HSE06 hybrid DFT run on beta-trisilicon tetranitride, C on the Si site adjacent to C on the N site finished: ε(3+/2+) − E_v = 0.02 eV, E_c − ε(3+/2+) = 5.75 eV, ε(2+/+) − E_v = 0.23 eV, E_c − ε(2+/+) = 5.55 eV, ε(+/0) − E_v = 0.87 eV, E_c − ε(+/0) = 4.90 eV
r2SCAN with HSE06 band edges run on NH4CsF2 in Pnma, H vacancy defect, Wyckoff 8d, x = 0.17, y = 0.55, z = 0.44, at equilibrium with the competing phases the host would decompose into finished: defect formation energy ΔH_D,q (q = +1, E_F = E_V) = -0.19 eV, defect formation energy ΔH_D,q (q = 0, E_F = E_V) = 2.75 eV, defect formation energy ΔH_D,q (q = -1, E_F = E_V) = 6.00 eV
r2SCAN meta-GGA run on hcp Y in P63/mmc, (10-10) surface, ending in Y over Y finished: isotropic surface stress f (tensile positive) = 0.6 N/m
r2SCAN with HSE06 band edges run on Sn2Al2Ca2O9 in Pbcn, Si on the Al site (remark: further charges may be stable) finished: no. of unpaired e⁻ (charge +1) = 0.00, no. of unpaired e⁻ (charge 0) = 1
HSE06 hybrid DFT run on Sr3Se2S in P-3m1, (10-10) slab, terminated by Se (out of SrSe), with Sr (out of SrSe) and SrS beneath, from the bulk band edges finished: CBM depth below vacuum = 3.86 eV
r2SCAN meta-GGA run on GaAu2MgSr in I-4m2, (001) slab, terminated by half a plane of Au, with MgGa beneath finished: E_vac − E_F = 4.18 eV
HSE06 hybrid DFT run on rhombohedral AlBiO3, interstitial H finished: ε(+/−) − E_v = 3.81 eV, E_c − ε(+/−) = 0.33 eV
DD-RSH-CAM run on ordered Sc0.25Ga0.75N in Cm, N vacancy defect, Wyckoff position 2a (0.06, 0, 0.71) (remark: further charges may be stable) finished: 0–0 transition energy for electron capture starting from charge state +2 = 2.50 eV, lattice relaxation energy for electron capture by the +2 charge state = 0.85 eV, average phonon energy for electron capture in charge state +2 = 43 meV, lower-bound Huang-Rhys factor for capture of an electron by the defect with charge +2 = 19.8, classical barrier for electron capture by multiphonon emission at a center of charge +2 = 0.80 eV, peak photon energy emitted if electron capture by the +2 charge state is radiative = 1.65 eV
DD-RSH-CAM run on Ca4P6O19 in P-1, C on the O site, Wyckoff position 2i (0.39, 0.73, 0.72) finished: ε(2+/+) − E_v = 4.08 eV, E_c − ε(2+/+) = 6.05 eV, ε(+/0) − E_v = 4.50 eV, E_c − ε(+/0) = 5.63 eV, ε(0/−) − E_v = 4.92 eV, E_c − ε(0/−) = 5.21 eV
r2SCAN+rVV10 run on C13H10CdFNO5 in P-1, (001) slab, H-terminated, with CHF, 2 C and 2 C beneath finished: theoretical band gap at the surface = 3.49 eV
r2SCAN+U+rVV10 run on NiCsI3 in P6_3/mmc, (10-10) slab, Cs-terminated, with I beneath finished: m_loc of the uppermost Ni sites = 1.54 μB
r2SCAN+U run on K4Fe2O5 in P21/c, (010) surface, ending in O over O and KFe finished: m_loc of the uppermost Fe sites = 3.40 μB
r2SCAN with HSE06 band edges run on Zr2CaTeO8 in Cmmm, N on the O site, Wyckoff position 4j (0, 0.28, 0.5) finished: no. of unpaired e⁻ (charge +1) = 2, no. of unpaired e⁻ (charge 0) = 1, no. of unpaired e⁻ (charge -1) = 0.00
HSE06 hybrid DFT run on orthorhombic yttrium tungstate in Pbcn, (011) slab, terminated by 2 O (out of 3 O), with W (out of WO), O (out of WO), O, O, O, O, O (out of 3 O), O, Y2W2, 6 O, Y2W2, O, 3 O, O, O, O, O, WO, WO, O, O, O, O, 3 O and O beneath, from the bulk band edges finished: CBM depth below vacuum = 3.19 eV
r2SCAN with HSE06 band edges run on LaTa3O9 in C2/m, La vacancy finished: ε(2−/3−) − E_v = 0.85 eV, E_c − ε(2−/3−) = 2.94 eV
r2SCAN+rVV10 with HSE06 band edges run on 3R-molybdenum(IV) telluride in R3m, Te vacancy defect, Wyckoff position 3a (0, 0, 0.25) (remark: further charges may be stable) finished: no. of unpaired e⁻ (charge 0) = 0.00, no. of unpaired e⁻ (charge -1) = 1